Calculated properties

Within hybrid DFT (HSE06), the O-vacancy pair (O_N–V_N) in sinoite (disilicon dinitride oxide) (q = +1, S = 1/2, approximately C1 symmetry) (remark: this charge is never the stable one) is found to have an integrated spin density summed over all N sites of 0.16 electrons, an integrated spin density summed over all O sites of 0.14 electrons and an integrated spin density summed over all Si sites of 0.70 electrons.
The reaction PH3(g) + H* → PH2* + H2(g) (exchange with a surface group; the two bonds swap partners) at a surface Si atom on H-terminated Si(001)-(2×1) under −1.5% biaxial strain (2.29 nm² simulation cell) was studied in RPBE//r2SCAN+rVV10 (remark: not checked against measurements), where its ΔE‡ (from the adsorbed state) equals 2.09 eV, its E_TS − E(separated reactants) equals 2.31 eV, its reverse activation barrier measured from the adsorbed final state equals 2.36 eV and its overall activation energy, largest rise from any state to a later one, with desorption included equals 2.31 eV.
wurtzite-type Al0.83Sc0.17N with gadolinium substituted on 8.33% of the cation sites (fully relaxed, single Al36Sc8Gd4N48 SQS) was studied in hybrid DFT (HSE06), where its static dielectric constant perpendicular to c at fixed strain equals 9.22 and its ε_zz (static, z ∥ c) at constant strain equals 12.10.
an isolated P⁰–Xe⁰ atom pair (spin treatment: unrestricted, state: lowest found) was studied in scalar-relativistic r2SCAN, where its ⟨S**2⟩ at r = 1.2 Å equals 0.76, its ⟨S**2⟩ at r = 1.3 Å equals 0.76, its ⟨S**2⟩ at r = 1.4 Å equals 0.76, its ⟨S**2⟩ at r = 1.5 Å equals 0.76, its ⟨S**2⟩ at r = 1.6 Å equals 0.76 and its ⟨S**2⟩ at r = 1.8 Å equals 0.76.
Cr on Al's site in zinc-blende AlP (F-43m) was studied in r2SCAN with HSE06 band edges (remark: this method missed its lab check), where its highest stable charge q equals 1 e and its q_min (lowest stable charge state) equals -1 e.
A Ga atom (with a share of the trapped electrons; neighbours O at 1.91, 1.99, 2.05 and 2.06 Å; nearest metal Ga at 2.51 Å; 1.42 Å from the defect) at an O vacancy (charge 0; the missing O was bonded to 3 Ga; nearest metals Ga at 1.4 Å, Ga at 1.6 Å, Ga at 2.1 Å, Ga at 2.8 Å and Ga at 3.4 Å) in amorphous InGaZnO_x (In/Ga/Zn molar ratio 1/4/1) was studied in HSE06 on r2SCAN geometries (remark: such values missed their lab check; a learned potential made the glass), where its ⁷¹Ga quadrupole coupling C_Q (eQV_zz/h) equals -12.4 MHz and its electric field gradient asymmetry parameter equals 0.61.
the aqueous cleavage of the Si-O bond of Si(OH)3-OAl(OH)3⁻ (a cluster model of a silicate of Al) by HF (associative pathway, 3 additional explicit waters, etchant concentration 1 mol/L) was studied in PBE0-D3(BJ)/SMD//B3LYP-D4 (remark: this method missed its lab check; includes the metal's uptake of water; the metal may hold too few waters; forms with a further bridge, which can be much lower, were left out), where its ΔG of the product complex vs. separated reactants (25 °C) equals -1.6 kJ mol⁻¹.
Within hybrid DFT (HSE06), wurtzite AlN with Y on 25% of the cation sites, with the dopants filling whole columns along c (stress-free, Al36Y12N48 cell, single domain) (remark: not checked against measurements) is found to have a piezoelectric constant e33 of 1.86 C m⁻², a piezoelectric constant e31 of -0.69 C m⁻², a piezoelectric constant e15 of -0.41 C m⁻² and an effective piezoelectric stress coefficient e31,f of a clamped film of -1.41 C m⁻².
a metal-ferroelectric-metal stack of (001)-oriented P4mm PbTiO3 and Ag(001) electrodes at zero bias (17 cation planes thick, ending in TiO2, fcc Ag strained to fit the film, abrupt single-domain model) was studied in spin-polarized r2SCAN+rVV10 on geometries relaxed without spin (remark: the same calculation in r2SCAN+rVV10 missed its lab check; the electrode is strained by up to 5.0%; carriers spilled into the film in r2SCAN+rVV10, so barriers and fields reflect a pinned band edge, not the interface; includes any change in the interface's bonding), where its Δφ_Bn on switching P from pointing toward the electrode to pointing away from it equals 1.16 eV.
Within transition-state theory with Eckart tunneling on PBE0-D3(BJ)//ωB97X-D3(BJ), the gas-phase oxidative addition Rh(hfac)(CO)2 + SiH4 → RhH(SiH3)(hfac)(CO)2 (hfac: hexafluoroacetylacetonate) (remark: the same calculation in ωB97M-V missed its lab check on rates; may be far slower at low pressure) is found to have a log10(k_∞/cm³ molecule⁻¹ s⁻¹) at 100 °C of -19.7, a log10(k_∞/cm³ molecule⁻¹ s⁻¹) at 200 °C of -18.3, a log10(k_∞/cm³ molecule⁻¹ s⁻¹) at 300 °C of -17.3 and a log10(k_∞/cm³ molecule⁻¹ s⁻¹) at 400 °C of -16.6.
Within DFT (r2SCAN), an O vacancy in amorphous In-Ga-Zn oxide (In:Ga:Zn = 5:1:3) (168-atom sample no. 4, Fermi level at the conduction band minimum, against ½O2) (remark: a learned potential made the glass; not checked against measurements; corrected for the glass's own relaxation) is found to have an E_f + E_m (lowest formation energy, long-range migration barrier), q = +2 of 3.07 eV.
Within scalar-relativistic r2SCAN, an isolated Se⁰–Sb⁰ atom pair (zero of energy at infinitely separated atoms, lowest electronic state obtained) (remark: not checked against measurements) is found to have a pair interaction energy at an interatomic distance of 1.3 Å of 55.56 eV, a pair interaction energy at an interatomic distance of 1.4 Å of 36.22 eV, a pair interaction energy at an interatomic distance of 1.5 Å of 22.93 eV, a pair interaction energy at an interatomic distance of 1.6 Å of 13.75 eV, a pair interaction energy at an interatomic distance of 1.8 Å of 3.199 eV and a pair interaction energy at an interatomic distance of 2 Å of -1.381 eV.
A C atom (in C4H14HfN3; bonded to 3 H and N; one of 4 alike) of the adsorbed product of the step O-Hf(C5H5)(NMe2)2* + NH3 → O-Hf(NH2)(NMe2)2* + CpH (earlier: HfCp(NMe2)3 binds at O-H and loses NMe2 as HNMe2) on low-cristobalite SiO2 (101) facet terminated by single silanols at 4.9/nm² (adsorption density 0.61 nm⁻²) was studied in r2SCAN ΔSCF on r2SCAN+rVV10 geometries (remark: its lab check passed, but had no case like this; the product may have lower forms), where its C 1s core ionization energy (relative to the vacuum level of the surface with no adsorbate, calibrated using one experimental peak) equals 290.85 eV.
gaseous Pd(allyl)F (name: (allyl)fluoropalladium) was studied in ωB97M-V without VV10//ωB97X-D3(BJ), where its molecular dipole moment equals 5.99 D.
Within transition-state theory on r2SCAN+rVV10, the reaction OctPO3H2 → C8H18O3P* + H* (by C-H scission; OctPO3H2 = octylphosphonic acid) on clean (110) surface of tungsten (1.48 nm² surface unit cell, gas-phase pressure of 10 Pa) (remark: this method missed its lab check on sticking probabilities; assumes that the H is carried off; crowded by its periodic images; with estimated vibrations) is found to have a log₁₀ of the net reaction rate per surface site (s⁻¹) at 150 °C, side reactions ignored of 4.2, a log₁₀ of the net reaction rate per surface site (s⁻¹) at 250 °C, side reactions ignored of 4.2, a log₁₀ of the net reaction rate per surface site (s⁻¹) at 350 °C, side reactions ignored of 4.2 and a log₁₀ of the net reaction rate per surface site (s⁻¹) at 450 °C, side reactions ignored of 4.1.
Within r2SCAN+rVV10, wurtzite Al0.75Sc0.25N doped with O (6.25% of anion sites), charge-compensated by cation vacancies (2.08% of cation sites) (zero external stress, single Al35Sc12N45O3 SQS cell, lowest-lying free (unconstrained) switching path found, 48-f.u. cell) (remark: not checked against measurements) is found to have a polarization switching barrier of 71.1 meV per formula unit.
CO adsorbed on the Si-terminated NiSi2(111) surface was studied in detailed balance with unit sticking on optB88-vdW//rev-vdW-DF2 (remark: the same calculation in rev-vdW-DF2 missed its lab check on binding energies), where its lg(k_des/s⁻¹) at T = 200 °C equals 13.1, its lg(k_des/s⁻¹) at T = 300 °C equals 13.4 and its lg(k_des/s⁻¹) at T = 400 °C equals 13.6.
Within PBE0-D3(BJ) on r2SCAN+rVV10 geometries, the reaction Al-N + NH3 → Al-NH2 + H-N of one molecule with one Al-N bond in AlN glass (at one 1.86 Å bond picked for a low product, with the attacked Al bonded to 4 N, and the leaving N to 4 Al at angles of 94°, 101° and 139° to the bond) (remark: barely checked against measurements; a learned potential made the glass; other bonds change too; probably about 0.2 eV too low, to judge by coupled cluster on molecules; the search is unsure in glasses with a metal; the attacked bond doesn't fully break; includes a lasting rearrangement of the glass) is found to have a reaction barrier measured from the free molecule and the empty glass of 0.42 eV.
Within r2SCAN+rVV10, one Ag atom on a free-standing 1H-MoS2 sheet with an O impurity on one S site of the upper surface (at the transition state for crossing the sheet) is found to have a height above the mid-plane of the sheet of -0.10 angstrom, a Q_B(Ag) of 0.16 e, an Ag magnetic moment (Hirshfeld) of 0.05 μB, a total spin magnetic moment of 1 μB, a distance of closest approach between Ag and S atoms of 2.34 angstrom and a distance of closest approach between Ag and Mo atoms of 2.43 angstrom.
A B dopant on a C site (B_C) in 3C-silicon carbide (3C polytype, charge 0, spin 1/2, about C1 symmetry, nucleus: Si with 3 C at 1.87 to 1.88 Å and 1 B at 2.02 Å, 2.02 Å from the atom with the most spin) was studied in DD-PBE0 on HSE06 geometries, where its site spin magnetisation (Voronoi-cell integration) equals 0.119 electrons.
an isolated pair of neutral Na and Ga atoms (lowest electronic state found, relative to the separate atoms) was studied in scalar-relativistic Hartree-Fock (remark: not checked against measurements), where its pair interaction energy at an interatomic distance of 1.6 Å equals 6.401 eV, its pair interaction energy at an interatomic distance of 1.8 Å equals 3.636 eV, its pair interaction energy at an interatomic distance of 2 Å equals 2.119 eV, its pair interaction energy at an interatomic distance of 2.2 Å equals 1.036 eV, its pair interaction energy at an interatomic distance of 2.4 Å equals 0.408 eV and its pair interaction energy at an interatomic distance of 2.6 Å equals 0.078 eV.
Within transition-state theory on optB88-vdW//r2SCAN+rVV10, bis(ethylcyclopentadienyl)ruthenium adsorbed on a full inhibitor layer of bis(dimethylamino)dimethylsilane (bound by SiMe2(NMe2)2 → SiC6H17N2* + ½ H2; 2.0 per nm²) on bare Mo(110) (1.54 nm² cell, gas at 10 Pa) (remark: not checked against measurements; with estimated vibrations) is found to have a common logarithm of the fraction of sites occupied by the intact molecule at equilibrium at 250 °C, disregarding reactions of -5.6.
Within hybrid DFT (HSE06), interstitial Ru in wurtzite GaN (P63mc) (net spin 0 μB at charge +2 and 1 μB at charge +1) (remark: one charge is never the lowest (negative U); such energies were too low in their lab check) is found to have a vertical photoionisation energy for electron release from charge state +1 of 1.55 eV and a vertical photoluminescence energy for hole capture at charge +1 of 1.66 eV.
Within DFT (r2SCAN), an O atom (bonded to 2 In, 1 Ga and 1 Zn; 2.79 Å from the defect) at an O vacancy holding one H (charge -1; as H on metal; the missing O was bonded to 1 In, 1 Ga and 1 Zn; nearest metals In at 2.2 Å, In at 2.6 Å, Ga at 3.3 Å, Zn at 3.6 Å and Ga at 3.8 Å) in amorphous InGaZnO_x (In/Ga/Zn molar ratio 2/1/1) (remark: not checked against measurements; a learned potential made the glass; it may ionize in a larger cell; metals trap two of the electrons, and in HSE06 such forms are almost never as stable as charge +1; includes a lasting rearrangement of the glass; without the cell's charged background, about 0.2 eV higher per unit of positive charge; with the core hole its sign may differ) is found to have an O 1s XPS binding energy shift (initial-state approximation) referenced to the mean of all O sites in the defect-free film of 0.21 eV and an initial-state contribution to the O 1s binding energy shift, referenced to the same atom with no defect present of 0.01 eV.